DFT results

* tungsten vacancy near the interface of amorphous HfO2 on monolayer WSe2, interface 1, 3.2 Å into the single-layer WSe2, bonded to 6 Se: HSE06+D3(BJ) (remark: one site in one model; the carrier is trapped on other atoms nearby; this method missed its lab check) vertical level above valence band of monolayer WSe2 (charge -1 to -2) 1.08 eV, relaxation energy after the vertical transition (charge -1 to -2) 0.26 eV, vertical level above valence band of monolayer WSe2 (charge -2 to -1) 0.62 eV, relaxation energy after the vertical transition (charge -2 to -1) 0.20 eV, mass-weighted displacement ΔQ between the charge states (-1/-2) 3.0 amu^½ Å
* single nitrogen vacancy close to the hBN/1L WSe2 heterointerface, 5.1 Å into the h-BN from interface 1, at a site bonded to 3 B: HSE06+D3(BJ) (remark: one site in one model; includes a wider rearrangement of the stack; this method missed its lab check) vertical level above valence band of monolayer WSe2 (charge 0 to +1) 0.88 eV, relaxation energy after the vertical transition (charge 0 to +1) 0.84 eV, mass-weighted displacement ΔQ between the charge states (+1/0) 2.0 amu^½ Å